When the reaction O-H* + APTES → O-Si(OEt)2(C3H8N)* + EtOH (APTES = (3-aminopropyl)triethoxysilane) on a-Al2O3 with an OH site density of 7.2 sites/nm² (in-plane cell area 1.11 nm², pressure of the gas 10 Pa) is calculated with transition-state theory on rev-vdW-DF2//r2SCAN+rVV10 (remark: this method missed its lab check on sticking probabilities; crowded by its periodic images; one patch of a glass that a learned potential made; the slab has a lower form), the log10 of the net rate per site in s⁻¹, ignoring competing reactions (150 °C) is -1.3, the log10 of the net rate per site in s⁻¹, ignoring competing reactions (250 °C) is 1.2, the log10 of the net rate per site in s⁻¹, ignoring competing reactions (350 °C) is 1.5 and the log10 of the net rate per site in s⁻¹, ignoring competing reactions (450 °C) is 0.6.

When the reaction RuO4 → RuO3* + O* at a full inhibitor layer of ethanethiol (bound by EtSH → C2H5S* + ½ H2; 6.3 per nm²) on clean Ru(0001) (in-plane cell area 1.57 nm², pressure of the gas 10 Pa) is calculated with transition-state theory on r2SCAN+rVV10 (remark: not checked against measurements; each molecule is taken to wait as the bound ion; from a constrained structure, not a true saddle; the adsorbed precursor is ionized, so this holds only at about one per cell; the inhibitors move aside, over an unknown barrier; the rate leaves out the wait in a deeper state, so may be far too fast; the top may be a constrained point on the way into the layer; with estimated vibrations), the log10 of the net rate per site in s⁻¹, ignoring competing reactions (150 °C) is -0.2, the log10 of the net rate per site in s⁻¹, ignoring competing reactions (250 °C) is 2.0 and the log10 of the net rate per site in s⁻¹, ignoring competing reactions (350 °C) is 3.1.

When the reaction Ru(PhEt)(Et-chd·H)* + H2 → RuH(PhEt)* + Et-chd·H2 on amorphous SiO2 with 4.1 OH sites per square nanometer on which Ru(PhEt)(Et-chd) has chemisorbed by Ru-O bond formation and H transfer from surface O-H to the Et-chd ligand (in-plane cell area 1.45 nm², pressure of the gas 10 Pa) is calculated with transition-state theory on r2SCAN+rVV10 (remark: not checked against measurements; a higher saddle may lie on the way; a lower path may exist; one patch of a glass that a learned potential made; the precursor's own reaction is doubtful; the slab has a lower form), the log10 of the net rate per site in s⁻¹, ignoring competing reactions (150 °C) is -5.1, the log10 of the net rate per site in s⁻¹, ignoring competing reactions (250 °C) is -3.5, the log10 of the net rate per site in s⁻¹, ignoring competing reactions (350 °C) is -2.3 and the log10 of the net rate per site in s⁻¹, ignoring competing reactions (450 °C) is -1.5.

When the reaction OH* + PhCOOH → C7H5O2* + H2O (PhCOOH = benzoic acid) on amorphous HfO2 with 6.7 OH per nm² (1.19 nm² cell, gas at 10 Pa) is calculated with transition-state theory on ωB97M-V//r2SCAN+rVV10 (remark: r2SCAN+rVV10 missed its lab check on sticking probabilities; no saddle was found; one patch of a glass that a learned potential made; other bonds change too; the product can fall back, so it assumes a further step that takes 1 s; with estimated vibrations), the log10 of the net rate per site in s⁻¹, ignoring competing reactions (150 °C) is -1.4, the log10 of the net rate per site in s⁻¹, ignoring competing reactions (250 °C) is -0.9, the log10 of the net rate per site in s⁻¹, ignoring competing reactions (350 °C) is 1.0 and the log10 of the net rate per site in s⁻¹, ignoring competing reactions (450 °C) is 1.2.

When the reaction Ru(tmm)(CO)3 → Ru(tmm)(CO)2* + CO* (Ru(tmm)(CO)3 = tricarbonyl(trimethylenemethane)ruthenium) at a full inhibitor layer of butanal (bound by butanal → C4H7O* + ½ H2; 4.0 per nm²), less one molecule per cell, on clean W(110) (in-plane cell area 1.48 nm², pressure of the gas 10 Pa) is calculated with transition-state theory on rev-vdW-DF2//r2SCAN+rVV10 (remark: not checked against measurements; from a constrained structure, not a true saddle; the inhibitors move aside, over an unknown barrier; the rate leaves out the wait in a deeper state, so may be far too fast; the top may be a constrained point on the way into the layer; with estimated vibrations), the log10 of the net rate per site in s⁻¹, ignoring competing reactions (150 °C) is -7.9, the log10 of the net rate per site in s⁻¹, ignoring competing reactions (250 °C) is -7.1 and the log10 of the net rate per site in s⁻¹, ignoring competing reactions (350 °C) is -6.4.

When the reaction [C2F3O2]* + HfCp(NMe2)3 → NMe2* + [C2F3O2]Hf(C5H5)(NMe2)2 (HfCp(NMe2)3 = (cyclopentadienyl)tris(dimethylamido)hafnium) at a full inhibitor layer of CF3COOH (bound by CF3COOH + NH2* → C2O2F3* + NH3; 3.4 per nm²) on NH2/NH-terminated amorphous Si3N4 (4.3 NH2/nm², 4.3 NH/nm²) (in-plane cell area 1.16 nm², pressure of the gas 10 Pa) is calculated with transition-state theory on optB88-vdW//r2SCAN+rVV10 (remark: not checked against measurements; a higher saddle may lie on the way; its edge-sharing tetrahedra may be unusually reactive; one patch of a glass that a learned potential made; the slab has a lower form; with estimated vibrations), the log10 of the net rate per site in s⁻¹, ignoring competing reactions (150 °C) is -28.0, the log10 of the net rate per site in s⁻¹, ignoring competing reactions (250 °C) is -23.5 and the log10 of the net rate per site in s⁻¹, ignoring competing reactions (350 °C) is -20.4.

We ran transition-state theory on optB88-vdW//r2SCAN+rVV10 on the reaction HfCp(NMe2)3 → Hf(C5H5)(NMe2)2* + NMe2* (HfCp(NMe2)3 = (cyclopentadienyl)tris(dimethylamido)hafnium) at a full inhibitor layer of CF3COOH (bound by CF3COOH → C2O2F3* + ½ H2; 6.1 per nm²), less one molecule per cell, on clean Cu(111) (in-plane cell area 1.48 nm², pressure of the gas 10 Pa) (remark: not checked against measurements; a surface atom is drawn up, over an unknown barrier; from a constrained structure, not a true saddle; the adsorbed precursor is ionized, so this holds only at about one per cell; the inhibitors move aside, over an unknown barrier; the product can fall back, so it assumes a further step that takes 1 s; with estimated vibrations) and found that its log10 of the net rate per site in s⁻¹, ignoring competing reactions (150 °C) is -9.5, its log10 of the net rate per site in s⁻¹, ignoring competing reactions (250 °C) is -10.9 and its log10 of the net rate per site in s⁻¹, ignoring competing reactions (350 °C) is -11.9.

We ran transition-state theory on optB88-vdW//r2SCAN+rVV10 on the reaction phenol → OPh* + H* (by O-H scission) on clean Mo(110) (in-plane cell area 1.12 nm², pressure of the gas 10 Pa) (remark: r2SCAN+rVV10 missed its lab check on sticking probabilities) and found that its log10 of the net rate per site in s⁻¹, ignoring competing reactions (150 °C) is 4.4, its log10 of the net rate per site in s⁻¹, ignoring competing reactions (250 °C) is 4.4, its log10 of the net rate per site in s⁻¹, ignoring competing reactions (350 °C) is 4.3 and its log10 of the net rate per site in s⁻¹, ignoring competing reactions (450 °C) is 4.3.